Calculations on the etch step Cl(g) → Cl (on the site's own Si), with the surface's Si-Si (the named bond) parted (the first reaction of Cl• near the Si-Si back bond of (*Si)2SiCl2; once the site has reacted with 1 HCl) on Si(111) covered by 1 ML H (one per top Si atom) (1.15 nm² cell) with r2SCAN+rVV10 (remark: the path was followed in a higher electronic state; without the halogen atom's spin-orbit coupling) yield a zero-point correction to the reaction energy (from the separated reactants to the product) of 0.02 eV.